Calculated properties

## Be3Zn3Se4Te2 (P3m1)
r²SCAN results
density: 5.020 g/cm3
nearest-neighbor distance averaged over all atoms: 2.377 Å
lattice parameter along the a axis: 3.946 Å
c-axis lattice parameter: 19.48 Å
average of the 4 shortest interatomic distances from the Be site: 2.370 Å

## Cd7HgS6Se2 (P3m1)
LDA results
remark: doubtful: it includes the strain energy of another functional's geometry
ΔHf: -0.6 eV per atom

## MgMnIr2 (R-3m)
AM05 results
magnetization M: 0.0 μB/atom

## BaSrPd2Rh4In8 (P2/m)
PBEsol results
calculated Eg: 0.0 eV

## C6H9BrN2S2 (C2/c)
r2SCAN+rVV10 results
calculated smallest valence-to-conduction band gap at the same k-point: 2.588 eV

## MoTa3Co7Cu (P3m1)
PBEsol results
magnetization M: 0.2 μB/atom

## bcc Ar
MN15 results
calculated Eg: 11.2 eV
measured: Ar (fcc, Fm-3m): band gap 14.19 eV

## MnFe2Ge3 (Cmmm)
r²SCAN results
ΔHf: 0.0 eV per atom